Calculated properties

| crystal | symmetry | case | method | remark | result |
|---|---|---|---|---|---|
| near-interfacial Na_i defect in the SiO2-on-Si(001) structure (model #2) | - | 0.3 Å into the amorphous SiO2 from interface 1, bonded to 5 O at charge +1, Fermi level at the VBM of Si, against bcc Na | HISS | one site in one model; a hybrid's energy for a metal is a doubtful reference; not checked against measurements | defect formation energy in charge state +1 -2.23 eV |
| rutile titanium dioxide | - | Cu_Ti, total magnetization (μB): 5 for q = +2, 4 for q = +1, metastable minimum for q = +1 | DFT-HSE06 | the same atoms are lower as another defect; depends on the cell's size; the host also self-traps holes; such energies were too low in their lab check | vertical absorption energy for exciting a valence band electron to the defect at charge +2 1.53 eV |
| clean β-Ga2O3(010) surface | - | surface O atom (bonded to Ga, and to Si of the adsorbate; 1.1 Å above the adsorbate-free surface's top heavy atom) beside reacted SiCl4 (split into Cl2Si (on O) and 2 × Cl (on Ga)), at a coverage of 0.73/nm² | r²SCAN on r²SCAN+rVV10 geometries | the surface is metastable, as it has a lower form; other products may be lower | O Bader charge (ground state) -1.46 e; Bader charge of O with the core hole (hole charge included) -0.83 e |
| AlN(10-10), with one NH2 on each top Al and one H on each top N | - | reaction N-H* + Ti(OiPr)4 → N-Ti(OiPr)3* + iPrOH (first ligand exchange), 0.93 nm² cell | r²SCAN+rVV10 | - | length of the new titanium–nitrogen bond in the reaction product 1.94 angstrom |
| hexagonal Al1 C1 Ta2 | P63/mmc, no. 194 | N diffusing interstitially, (001) in-plane, fastest direction overall, N2 gas at 1 bar, extrapolated from infinite dilution assuming no compound forms | RPBE + harmonic transition-state theory on rescaled r²SCAN geometries and vibrations | not checked against measurements; one saddle of the network is mostly a move of host atoms, with an assumed prefactor; beyond the dilute limit, so only a formal value | log₁₀ of the permeability Φ (atoms m⁻¹ s⁻¹) at 100 °C -3.5; log₁₀ of the permeability Φ (atoms m⁻¹ s⁻¹) at 400 °C 6.0; log₁₀ of the permeability Φ (atoms m⁻¹ s⁻¹) at 800 °C 10.4 |
| cubic tungsten (W) | Im-3m, no. 229 | Pt substituting for W at a ⟨100⟩ edge dislocation, slip vector ⟨100⟩ on (011), line sense along ⟨011⟩, one defect per 8.9 Å of dislocation length | DFT-PBEsol | - | shortest interatomic distance to Pt in the bulk crystal 2.77 angstrom; Lowdin charge of Pt, bulk 0.41 e |
| the reaction Al(CH3)ClI* → AlClI* + CH3* on Al/Cu-terminated η2-CuAl(001) (axes b < c < a) | - | - | harmonic transition-state theory on r²SCAN+rVV10//rev-vdW-DF2 | the same calculation in rev-vdW-DF2 missed its lab check on barriers; no saddle was found on the path | 200 °C forward rate constant, log10(k/s⁻¹) 6.8; 300 °C forward rate constant, log10(k/s⁻¹) 8.1; 400 °C forward rate constant, log10(k/s⁻¹) 9.0; base-10 logarithm of the per-site reverse rate constant in s⁻¹ at 300 °C and unit coverages 10.6; log₁₀ of the surface reaction probability per collision from the gas phase at 300 °C 0.0 |
| gaseous Sb(OMe)3 | - | name: trimethoxoantimony | G0W0@ωB97X-D3(BJ)//ωB97X-D3(BJ) | not checked against measurements | electron binding energy of occupied level 8, numbered downward from the highest with degenerate levels taken together 14.8 eV; electron binding energy of occupied level 9, numbered downward from the highest with degenerate levels taken together 15.0 eV; electron binding energy of occupied level 10, numbered downward from the highest with degenerate levels taken together 15.2 eV; electron binding energy of occupied level 11, numbered downward from the highest with degenerate levels taken together 15.4 eV; electron binding energy of occupied level 12, numbered downward from the highest with degenerate levels taken together 15.8 eV; electron binding energy of occupied level 13, numbered downward from the highest with degenerate levels taken together 16.0 eV |
| CH2CCC/NiSi(111) adsorption system (Ni/Si-terminated, precovered with 13.0 Si atoms nm⁻²) | - | lateral cell area: 1.16 nm² | optB88-vdW//rev-vdW-DF2 | the same calculation in rev-vdW-DF2 missed its lab check on clean surfaces; the surface itself rearranges; the clean surface was searched harder than the layer | change in adsorbate binding energy from the clean surface (positive = weakened, negative = strengthened) 1.03 eV |
| Pd cluster with 6 atoms on Al(111) | - | most stable configuration found, no reaction with the surface | r²SCAN+rVV10 | this method missed its lab check; a larger cell may hold a lower, longer shape; rests on an intact structure that is metastable against reacting with the surface | average adatom–adatom binding energy per atom of the cluster, isolated-adatom reference (positive = attractive) 0.24 eV; energy to remove one atom from the cluster as an isolated adatom 0.36 eV; mean adsorption energy per atom relative to free atoms (positive = exothermic) 4.83 eV; fragmentation energy, N → 4 + 2 atoms, both fragments adsorbed 0.51 eV; fragmentation energy, N → 3 + 3 atoms, both fragments adsorbed 0.51 eV |
| an interstitial O2 molecule in amorphous InGaZnO4 of low density (4.75 g/cm³) | - | at a site beside a void where it rests at charge 0 as a triplet O2 molecule, with O bonded to Zn at 2.42 Å, and O bonded to no metal | DFT-r2SCAN | a learned potential made the glass; not checked against measurements, and a related check on crystals missed; one site in one model; in a larger cell the conduction band may take its electrons | effective electron–electron correlation energy U 0.00 eV |
| zinc-blende GeSi | F-43m | Co on Si's site, ordered model, neutral, 1 unpaired electron, 1e20 defects/cm³, 300 K, relaxation-time approximation | r²SCAN + T-matrix and Boltzmann transport | this method missed its lab check; leaves out scattering by the defect's spin or reorientation; rough, as its electronic state depends on the k-points; the real, disordered material conducts heat much less well | frequency below which phonons contribute 50% of κL 2.2 THz; phonon MFP Λ at κ_cum/κL = 50% 100 nm |
| HfS2 monolayer on a polar single-layer CuBiP2S6 substrate | - | √3×√3/1×1 supercell, twist angle 30°, polar layer strained to match, its polarization pointing away from HfS2, which is on its Cu-free side | optB86b-vdW | not checked against measurements | valence band maximum with respect to the top-surface vacuum level -6.366 eV; conduction-band minimum (CBM) measured from the upper-surface vacuum level -5.302 eV |
| tetragonal iridium oxide (IrO2) | P42/mnm, no. 136 | rutile structure, shear on the (110) plane in the [001] direction, remaining stresses relaxed to zero | RPBE | not checked against measurements; in r2SCAN an instability sets in before the peak | engineering shear strain γ at the ideal shear strength 30.3 % |
| non-crystalline ZrF4 | - | reaction Zr* + 4 F* + 4 CH3OH(g) → Zr vacancy + Zr(OCH3)4(g) + 4 HF(g) at a top Zr atom (originally bonded to 6 F), A = 1.39 nm² per surface cell | ωB97M-V//r²SCAN+rVV10 | r2SCAN+rVV10 missed its lab check on which materials etch; one site of one small amorphous model | energy of the overall reaction per atom removed 4.82 eV |
| amorphous multicomponent oxide with In, Ga and Zn cations in a mole ratio of 1:4:1 | - | O atom (neighbours Ga at 1.83 Å (which has 4 O), Ga at 1.86 Å (3 O), In at 2.21 Å (6 O); 2.3 Å from the defect) at an O vacancy (charge 0; the missing O was bonded to 3 Ga; nearest metals Ga at 1.6 Å, Ga at 1.7 Å, Ga at 2.4 Å, Ga at 2.8 Å and Ga at 3.2 Å) | r²SCAN with half a core hole | such values missed their lab check; a learned potential made the glass | defect-induced shift of the same atom's O K-edge onset -0.36 eV; O K-edge XAS centroid shift vs. the same atom in the defect-free structure -0.41 eV |